Simulation summary

PBE run on MnFePd2 [P4/mmm], on the lattice of MnFeNi2 (remark: doubtful) finished: density of states N(E) averaged over approximately E_F ± 0.2 eV = 1.042 states/eV per atom, ⟨v_F⟩ = 3.215 10⁵ m/s
LDA (VWN) run on tetragonal NiCo2Mn3 [P4/mmm, tetragonal] finished: density of states N(E) averaged over approximately E_F ± 0.2 eV = 0.907 states/eV per atom, electron spin polarization in an energy window around E_F = 54.10 %, maximum local spin moment = 3.123 Bohr magnetons
revPBE run on tetragonal SnPbSr2O6 [P4/mmm, tetragonal] (remark: doubtful) finished: density of states N(E) averaged over approximately E_F ± 0.2 eV = 0.032 states/eV per atom
PBE+D3(BJ) run on orthorhombic ScAuH4 [Cmmm, orthorhombic], constrained to the AuGaH4 lattice finished: density of states N(E) averaged over approximately E_F ± 0.2 eV = 0.172 states/eV per atom